Compound & Case & Functional & Remark & Switching barrier [meV per formula unit] & Energy of the reversed state relative to the start, with the dopants left in place [meV per formula unit] & Spontaneous polarization (half the charge switched along c) [μC/cm²] \\
\hline
Gd-doped polar orthorhombic Hf0.25Zr0.75O2 (Pca2₁) with Gd on 6.25% of cation sites and charge-compensating vacancies on 1.56% of O sites & stress-free, one quasi-random Zr23Hf7Gd2O63 cell, uniform polarization reversal with the polar and spacer layers swapping roles & DFT-PBEsol & not checked against measurements & 36.9 & 17.1 & 48.4 \\